The band of the bend of OH bonded to Si (mixed with the Si-O stretch of OH bonded to Si; motion of the slab's own bonds; the highest in wavenumber of 3 such; one mode per cell) at the reacting site before the step O-H* + O-MoOCl3* → (O)2MoOCl2* + HCl (earlier: MoOCl4 binds at O-H and loses Cl as HCl) on SiO2 (amorphous, surface OH: 4.1 nm⁻²) (computational cell 1.5 nm² in area) was studied in rev-vdW-DF2 (remark: not checked against measurements; one small patch, and a learned potential made the glass), where its out-of-plane IR intensity per cell equals 17 km/mol.